Simulation summary

Calculations on thermal ALD of Cu on Cu(111) from [Cu(N,N'-diisopropylacetamidinate)]2, then SiH(CH<sub>3</sub>)<sub>3</sub> (doses: 10 Pa for 2 s then 100 Pa for 10 s, with 5 s purges, iPr-amd: N,N'-diisopropylacetamidinate) with a mean-field microkinetic model on RPBE//rev-vdW-DF2 (worse than guessing on published processes) (remark: this model missed its lab check; the precursor already loosens a ligand as it lands; the model has no sink for the precursor's carbon, so any that stays limits growth; no growth of Cu, with solid C favoured; that may be false, as this functional puts deposition too far uphill) yield a net Cu loading per cycle at T = 400 °C of 0.00 atoms/nm².